{"compound": "cleavage of the Si–N bond of the silicon nitride cluster model Si(NHSiH3)2F-NHSiH3 by H2SO4 in aqueous solution", "system": "associative alternative to the most favorable pathway found, 1 M etchant as a preformed complex, 3 added explicit waters", "method": "ωB97M-V/SMD//B3LYP-D4", "remark": "this method missed its lab check; ωB97M-V's Si-N barriers are far below those from measured etch rates", "Gibbs energy barrier at 25 °C (largest rise from the reactants or any minimum reached first) [kJ/mol]": 41.6}
{"compound": "amorphous 4:2:3 indium-gallium-zinc oxide", "system": "Zn atom (bonded to 4 O at 1.92 to 1.99 Å), quenched structure 4, no defects", "method": "r2SCAN with semicore states", "remark": "such values missed their lab check; a learned potential made the glass", "quadrupole coupling C_Q of ⁶⁷Zn [MHz]": 29.4}
{"compound": "β-Si3N4", "space_group": "P63/m", "system": "Pd on Si's site, net spin 2 μB at charge -2 and 1 μB at charge -3", "method": "HISS", "remark": "such values missed their lab check", "emission width at 0 K (electron capture at charge -2) [eV]": 0.43, "emission width at 0 K (hole capture at charge -3) [eV]": 0.51}
{"compound": "wurtzite BN, 180° domain wall, (10-10) wall plane", "system": "zigzag inversion domain boundary IDB*", "method": "r2SCAN+rVV10", "remark": "this method missed its lab check", "expansion across the wall [pm]": 3}
{"compound": "InGaZnO4 (indium gallium zinc oxide)", "space_group": "P2/m, monoclinic", "system": "v_O-Al_Ga pair, Ga and Zn ordered in rows, charge 0, on the O site with 2 Ga at 1.88 to 2.15 Å and 2 Zn at 1.97 Å, atom: Ga with 4 O at 1.95 to 2.23 Å, 1.6 Å from the defect", "method": "r2SCAN meta-GGA", "remark": "the vacancy's electrons may be shared out unevenly", "Bader charge of Ga (ground state) [e]": 1.30, "change in the Bader charge of Ga (from the perfect crystal) [e]": -0.63}
{"compound": "the gas-phase reaction Al(CH3)3 + HOSiH2OSiH2OH → Al(OSiH2OSiH2OH)(CH3)2 + CH4", "system": "second reactant: a molecular model of a pair of neighbouring silanols; surface modeled: silica", "method": "CCSD(T)//ωB97X-D3(BJ)", "remark": "not checked against measurements; the new group bends back onto the metal, which a surface may not allow", "reaction enthalpy at 298 K [kJ/mol]": -232.6}
{"compound": "amorphous HfO2 surface bearing 6.7 OH groups per nm²", "system": "reaction [C5H7O2]* + Ru(EtCp)2 → EtCp* + [C5H7O2]Ru(EtCp)* (Ru(EtCp)2 = bis(ethylcyclopentadienyl)ruthenium) at a full inhibitor layer of acetylacetone (enol) (bound by Hacac + OH* → C5H7O2* + H2O; 3.3 per nm²), 1.19 nm² slab cell, gas phase at 10 Pa", "method": "transition-state theory on r2SCAN+rVV10", "remark": "not checked against measurements; crowded by its periodic images; from a constrained structure, not a true saddle; one patch of a glass that a learned potential made; the final products' energy is unknown; with estimated vibrations", "log10 of the net rate per site in s⁻¹, ignoring competing reactions (150 °C)": -47.6, "log10 of the net rate per site in s⁻¹, ignoring competing reactions (250 °C)": -38.8, "log10 of the net rate per site in s⁻¹, ignoring competing reactions (350 °C)": -32.9}
{"compound": "bare W(110)", "system": "HfI4 adsorbed on a full inhibitor layer of 3-hexyne (bound by hexyne → C6H9* + ½ H2; 3.4 per nm²), 1.48 nm² cell, gas at 10 Pa", "method": "transition-state theory on optB88-vdW//r2SCAN+rVV10", "remark": "not checked against measurements; with estimated vibrations", "log10 of the equilibrium fractional coverage by the intact molecule, ignoring reactions (250 °C)": -7.9}
{"compound": "BH2OC(CH3)(CHC(CH3)(O))* → acac* + BH2* on Ru(10-15)", "system": "acac: acetylacetonate", "method": "optB88-vdW//rev-vdW-DF2", "remark": "the same calculation in rev-vdW-DF2 missed its lab check", "activation barrier from the adsorbed reactant [eV]": 0.75, "energy of the transition state relative to the gas-phase reactant [eV]": -2.17}
{"compound": "bixbyite diindium trioxide", "space_group": "Ia-3, cubic", "system": "F_O-C_O pair, ground-state structure at each charge state q", "method": "DD-r2SCAN", "remark": "not checked against measurements", "lowest principal value of the elastic dipole (positive if it expands the crystal) (charge -1, Fermi level at the valence band top) [eV]": 10.5, "middle principal value of the elastic dipole (positive if it expands the crystal) (charge -1, Fermi level at the valence band top) [eV]": 12.0, "highest principal value of the elastic dipole (positive if it expands the crystal) (charge -1, Fermi level at the valence band top) [eV]": 13.7}
{"compound": "Pca2₁ HfO2 with 6.25% Dy on cation sites, compensated by vacancies on 1.56% of O sites", "system": "no applied stress, random alloy modelled by one Hf30Dy2O63 SQS, single-domain, axis convention: 1 the longest axis, 3 parallel to P on the fluorite-referenced branch", "method": "HSE06 hybrid DFT", "remark": "not checked against measurements", "elastic constant C44 [GPa]": 92, "elastic constant C55 [GPa]": 79, "elastic constant C66 [GPa]": 119}
{"compound": "aqueous cleavage of the Sn-O bond of Sn(CH3)(OH)2-OSn(OH)2CH3 (a cluster model of a tin-oxo resist) by OH⁻", "system": "3 additional explicit water molecules, 1 M etchant, hydrolysis", "method": "ωB97M-V/C-PCM//B3LYP-D4", "remark": "this method missed its lab check; no saddle was found, so a constrained structure stands in for it; includes the metal's uptake of water; the metal may hold too few waters; forms with a further bridge, which can be much lower, were left out", "Gibbs energy of the transition state relative to the separated reactants (Sn-O breaks, 25 °C) [kJ/mol]": -37.9}
{"compound": "a 2-atom Mo cluster on Si(111), with one H on each top Si atom", "system": "lowest form found, including any reaction with the surface", "method": "r2SCAN+rVV10", "remark": "this method missed its lab check; it reacts with the surface, and a lower structure may well be missing", "binding energy per atom against isolated adatoms (positive if bound) [eV]": 0.62, "energy per atom relative to the bulk metal [eV]": 2.95, "binding energy per atom against free atoms (positive if bound) [eV]": 3.03}
{"compound": "a free-standing (010) film of 6 cation layers cut from monoclinic (P21/c) ZrO2", "system": "with 1 × (O replaced by 2 Cl) on each face per 27 Å² cell", "method": "HSE06 on r2SCAN+rVV10 geometries", "remark": "this method missed its lab check; the k-mesh can miss a band edge", "ionisation energy (from the bulk band edge, mean of both faces) [eV]": 9.31}
{"compound": "fluorosilicate glass (SiOF) with 7% F (modelled as Si36F8O68)", "system": "reaction Si-F + HCl → Si-Cl + HF of one molecule with one Si-F bond, lowest found in a search over such bonds", "method": "r2SCAN+rVV10", "remark": "barely checked against measurements; the glass is a bond-switching model; probably about 0.2 eV too low, to judge by coupled cluster on molecules", "transition-state energy (relative to the free gas and the empty glass) [eV]": 1.38}
{"compound": "vacancy-compensated antipolar Pbca-ZrO2 (12.5 cation% Y, 6.25 cation% Si, 3.12% of O sites vacant)", "system": "zero pressure, one Zr26Y4Si2O62 SQS", "method": "r2SCAN+rVV10", "effective coordination number of O": 3.0, "mean bond length of O [Å]": 2.090}
{"compound": "wurtzite indium mononitride", "system": "H_N, charge state +2, free-carrier scattering neglected, directionally averaged", "method": "r2SCAN + T-matrix and Boltzmann transport", "remark": "this method missed its lab check on dopants that give free carriers; the defect's scattering is probably a little low; rough, as an atom is too loosely held to be harmonic", "lattice thermal conductivity at 300 K (1e17 defects/cm³) [W/(m K)]": 117, "lattice thermal conductivity at 300 K (1e18 defects/cm³) [W/(m K)]": 112, "lattice thermal conductivity at 300 K (1e19 defects/cm³) [W/(m K)]": 85.5, "lattice thermal conductivity at 300 K (1e20 defects/cm³) [W/(m K)]": 39.0, "lattice thermal conductivity at 300 K (1e21 defects/cm³) [W/(m K)]": 12.9}
{"compound": "titanium-doped Hf0.5Zr0.5O2, monoclinic P21/c polymorph, 25% cation-site doping", "system": "zero pressure, one Hf12Zr12Ti8O64 SQS", "method": "r2SCAN meta-GGA", "remark": "not checked against measurements", "shortest edge of the pseudocubic cell [Å]": 5.057, "middle edge of the pseudocubic cell [Å]": 5.124, "longest edge of the pseudocubic cell [Å]": 5.278}
{"compound": "breaking of the Sc-O bond in a cluster model of Sc2O3, Sc(OH)2(H2O)-OSc(OH)2(H2O), on reaction with HF in the aqueous phase", "system": "3 additional explicit water molecules, 1 M etchant, pathway in which the metal first binds the incoming group", "method": "ωB97M-V/SMD//B3LYP-D4", "remark": "this method missed its lab check; the metal has fewer neighbors than in many solids, so may react far more easily than its film; the metal may hold too few waters; ωB97M-V's barriers on metals are below measured ones; forms with a further bridge, which can be much lower, were left out", "gas-phase electronic part of the Gibbs energy barrier at 25 °C [kJ/mol]": 63.9, "continuum solvation part of the Gibbs energy barrier at 25 °C [kJ/mol]": -9.4, "zero-point part of the Gibbs energy barrier at 25 °C [kJ/mol]": -1.6, "thermal enthalpy part of the Gibbs energy barrier at 25 °C [kJ/mol]": -2.2, "entropic (-TΔS) part of the Gibbs energy barrier at 25 °C [kJ/mol]": 4.0}
{"compound": "bare Mo(110) surface", "system": "bis(cyclopentadienyl)dihydridomolybdenum adsorbed on a full inhibitor layer of bis(dimethylamino)dimethylsilane (bound by SiMe2(NMe2)2 → SiC6H17N2* + ½ H2; 2.0 per nm²), lateral cell area: 1.54 nm²", "method": "r2SCAN+rVV10", "shortest distance from the molecule's Mo to an inhibitor's H [Å]": 3.35, "height of the precursor's Mo above the undisturbed layer's top heavy atom [Å]": 1.7, "net Bader charge of the adsorbed molecule [e]": 0.01}
{"compound": "reaction InHI⁺(g) → InI⁺(g) + H(g)", "method": "ωB97M-V//ωB97X-D3(BJ)", "remark": "not checked against measurements", "dissociation energy at 0 K [eV]": 2.62}
{"compound": "isolated neutral Mn–Ru diatomic system", "system": "lowest-energy state found, with respect to the isolated atoms", "method": "scalar-relativistic ωB97M-V", "remark": "not checked against measurements", "interaction energy (2 Å apart) [eV]": -0.458}
{"compound": "dried amorphous SiO2, with strained, exposed Si and 1.4 free OH per nm²", "system": "reaction Ru(tmm)(CO)3 → Ru(tmm)(CO)2* + CO (Ru(tmm)(CO)3 = tricarbonyl(trimethylenemethane)ruthenium) at a full inhibitor layer of aniline (bound by aniline → C6H6N* + H*; 1.4 per nm²), 1.45 nm² cell, gas at 10 Pa", "method": "transition-state theory on optB88-vdW//r2SCAN+rVV10", "remark": "not checked against measurements; an unconfirmed saddle; one patch of a glass that a learned potential made; the slab has a lower form; with estimated vibrations", "log10 of the rate constant of the reaction from the adsorbed state in s⁻¹ (250 °C)": -3.7}
{"compound": "amorphous In-Ga-O with In:Ga = 3:1", "system": "O atom (bonded to 2 In and 2 Ga; to 1 In and 2 Ga without the defect; 2.66 Å from the defect) at an O vacancy holding two H (charge 0; as two H on metals; the missing O was bonded to 1 In and 2 Ga; nearest metals Ga at 1.9 Å, Ga at 2.0 Å, In at 2.3 Å, In at 3.2 Å and Ga at 3.2 Å)", "method": "r2SCAN meta-GGA", "remark": "such values missed their lab check; a learned potential made the glass", "quadrupole coupling C_Q of ¹⁷O [MHz]": -2.32, "field-gradient asymmetry η": 0.21}
{"compound": "4H-SiC(0001), with one OH on each top Si atom", "system": "etch step (*C)3Si(OH) + HF(g) → (*C)3SiF + H2O(g) (HF replacing OH), 0.98 nm² cell", "method": "transition-state theory on r2SCAN+rVV10", "remark": "this method missed its lab check on barriers; on the hexagonally stacked one of this polytype's two terraces", "log10 of the rate of crossing the barrier in s⁻¹ (from the gas at 1 Torr, per free site, 25 °C)": -16.2, "log10 of the rate of crossing the barrier in s⁻¹ (from the gas at 1 Torr, per free site, 250 °C)": -8.4, "log10 of the rate of crossing the barrier in s⁻¹ (from the gas at 1 Torr, per free site, 600 °C)": -4.3, "log10 of the rate constant of crossing the barrier in s⁻¹ (from the adsorbed state, 25 °C)": -14.3, "log10 of the rate constant of crossing the barrier in s⁻¹ (from the adsorbed state, 250 °C)": -3.0, "log10 of the rate constant of crossing the barrier in s⁻¹ (from the adsorbed state, 600 °C)": 3.0}
{"compound": "amorphous In-Ga-Zn oxide (In:Ga:Zn = 2:1:1)", "system": "O atom (bonded to 1 In and 2 Ga; 3.27 Å from the defect) at an O vacancy (charge +2; the missing O was bonded to 1 In, 1 Ga and 1 Zn; nearest metals Ga at 2.1 Å, Zn at 2.1 Å, In at 2.3 Å, In at 3.7 Å and In at 3.8 Å)", "method": "r2SCAN meta-GGA", "remark": "such values missed their lab check; a learned potential made the glass", "quadrupole coupling C_Q of ¹⁷O [MHz]": 4.15, "field-gradient asymmetry η": 0.68}
{"compound": "CCCC_ad → 2 C2_ad on Rh(111)", "method": "harmonic transition-state theory on RPBE//rev-vdW-DF2", "log10 of the forward rate constant in s⁻¹ (200 °C)": -2.9, "log10 of the forward rate constant in s⁻¹ (300 °C)": -0.1, "log10 of the forward rate constant in s⁻¹ (400 °C)": 1.8, "log10 of the backward rate constant in s⁻¹ (300 °C, per site at unit coverages)": 1.4}
{"compound": "B-covered Ir(211) surface (atomic B adlayer)", "system": "simulation cell of 1.09 nm² in the surface plane", "method": "rev-vdW-DF2", "remark": "at best metastable in rev-vdW-DF2; lies above a mixture of thinner and denser layers in rev-vdW-DF2", "mean formation energy per adsorbate (7.3 per nm², against BH3(g) and H2(g)) [eV]": -1.60}
{"compound": "Zn_Al point defect close to the interface of amorphous Al2O3 on amorphous InGaZnO4", "system": "1.6 Å deep in the a-Al2O3 layer measured from interface 1, bonded to 4 O", "method": "HSE06 hybrid DFT", "remark": "one site in one model; shallow levels aren't counted", "stable charge across the gap of amorphous InGaZnO4 [e]": -1}
{"compound": "diamond (carbon)", "system": "Cl_C, net charge +2, 1 unpaired e⁻, 1E20 defects/cc, temperature 300 K, relaxation-time approx., free-carrier scattering omitted", "method": "HSE06 (partly with r2SCAN force constants) + T-matrix and Boltzmann transport", "remark": "the same calculation in r2SCAN missed its lab check on dopants that give free carriers; leaves out scattering by the defect's spin or reorientation; from a small supercell, whose images affect the defect strongly; the force constants are rough", "phonon frequency (below which 50% of the heat is carried) [THz]": 4.7, "phonon mean free path (below which 50% of the heat is carried) [nm]": 2100}
{"compound": "Zn-Ti co-doped wurtzite Al0.67Sc0.33N with 4.17% Zn and 4.17% Ti on the cation sites", "system": "zero pressure, one Al28Sc16Ti2Zn2N48 SQS", "method": "HSE06 hybrid DFT", "remark": "not checked against measurements", "lattice constant a [Å]": 3.280, "lattice constant c [Å]": 4.999}
{"compound": "fcc metallic silver", "system": "Nb_Ag", "method": "RPBE", "local moment on the solute [μB]": 1.6, "change in the total moment from the defect [μB]": 2.4}